Computed values

- TiSiC2 (P-4m2), (100) surface, 4.8 Å film: r²SCAN work function 4.5 eV
- (100) VWAsP surface (Pmn21, No. 31), 9.8-Å-thick slab: r²SCAN work function 4.5 eV
- SrAl (Cmcm), neutral O interstitial, 32-atom cell, Al-rich: rMS-RPBEl (remark: doubtful: it includes the strain energy of another functional's geometry) formation energy -4.6 eV
- Pb2CdSnTe4 (R3m, No. 160): MACE-MPA-0 (machine-learned potential) (remark: without LO-TO splitting) highest zone-center phonon frequency 133 cm-1
- Ba2RhNi2 (R-3m): PBEsol formation energy -0.1 eV/atom
- ScZrNi2 (Fm-3m, No. 225): SevenNet-l3i5 (machine-learned potential) bulk modulus 120 GPa
- TiNi2ZnAl4 (I4/mmm, No. 139), Sc(Ti), sublattice concentration 1/4: LDA (remark: doubtful: it includes the strain energy of another functional's geometry) substitution energy 0.2 eV
- VPt2S4Te2 (C2/m), sheet, 1 layer: PBEsol+DMFT largest lasting moment of a d shell in the paramagnet 1.410 μB, largest instantaneous moment of a d shell 2.124 μB, mass enhancement of the quasiparticles 2.313
- Ta3Mo2Rh, (010)-oriented film, around 13 Å thick, {110} surface in the parent cubic setting, substitutional Cr on the outermost Mo sites: r²SCAN net magnetic moment 0.3 μB/atom
- Cu3Si (tricopper silicide) (Pm-3m, No. 221), (111)-oriented surface, 6.2-Å-thick slab: r²SCAN (remark: doubtful) work function 4.8 eV
- PtB (platinum monoboride), (100)-oriented film, roughly 8 angstroms thick: PBEsol density of states within about 0.2 eV of the Fermi level 0.460 states/eV per atom
- Ti5Ni3 (Im-3m, No. 229): LDA volume 13 Å³/atom
- (11-20) KPtO6I surface (P312, No. 149), 7.8-Å-thick slab: MS-PBEl theoretical band gap 1.1 eV
- Sr3PbTe4 (Pmmm, No. 47), neutral V(Pb), 32-atom simulation cell: r²SCAN mean outward shift of the defect site's first shell of neighbours 0.113 Å, largest shift of a host atom 0.243 Å
- tetragonal CeC2 (I4/mmm), (110) surface, 15.7 Å film: LDA (remark: doubtful: it includes the strain energy of another functional's geometry) surface energy 1.0 J/m2
- (11-20) Cd2Zn2S3Se surface (R3m, No. 160), 10.0-Å-thick slab: LDA electron affinity 4.2 eV
- (10-10) Sr2CdO3 surface (P-3m1, No. 164), 9.2-Å-thick slab: r2SCAN+rVV10 surface energy 1.6 J/m2
- Hf2Zr2Al3 (P6/mmm), Ta substituting for Zr, 1 in 12: WC (remark: doubtful: it includes the strain energy of another functional's geometry) substitution energy 0.8 eV
- Sr2Cu6As5 (I4/mmm), neutral Cu vacancy (4-fold site), 26-atom cell: PBEsol density of states within about 0.4 eV of the Fermi level 0.280 states/eV per atom
- (11-20) EuAl2Ge2 surface (P-3m1, No. 164), 4.2-Å-thick slab: HSE06 net magnetic moment 1.4 μB/atom
- HfTi2C2 (R-3m, No. 166): SevenNet-l3i5 (machine-learned potential) shear modulus (Hill average) 90.36 GPa, Young's modulus (Hill average) 229.6 GPa, elastic constant C11 368.7 GPa, elastic constant C12 110.0 GPa, elastic constant C13 77.56 GPa, elastic constant C33 262.2 GPa
- Mg3YLu3Co2 (Pm): OFR2 (remark: doubtful: it includes the strain energy of another functional's geometry) energy of mixing from Mg3Y4Co2 and Mg3Lu4Co2 in the P2/m structure 5.552 meV/atom
- TiSi (titanium monosilicide) (Cmmm, No. 65), (010)-oriented surface, 10.3-Å-thick slab: r2SCAN+rVV10 work function 3.7 eV
- Sc2ZrTiCo4 (P4/mmm, No. 123): SevenNet-0 (machine-learned potential) energy of mixing from ScTiCo2 and ScZrCo2 in the Fm-3m structure 7.310 meV/atom